{"formula": "gallium(II) sulfide", "case": "two-dimensional (2D) nanosheet, bilayer, parallel stacking, S over S", "xc": "PBE+D3", "valence band maximum below the vacuum level [eV]": 5.88}
{"formula": "TiVGe2Si2", "sg": "F222", "case": "1 + 1 superlattice", "xc": "SevenNet-l3i5 (machine-learned potential)", "formation enthalpy [eV/atom]": -0.36}
{"formula": "KGeSb", "sg": "P63mc, no. 186", "xc": "GW (G0W0 from PBE)", "theoretical electronic band gap [eV]": 0.41}
{"formula": "ordered Ta0.25Nb0.75As0.5P0.5", "sg": "Pmm2, no. 25", "xc": "rSCAN", "remark": "doubtful: it includes the strain energy of another functional's geometry", "formation enthalpy [eV/atom]": -0.89}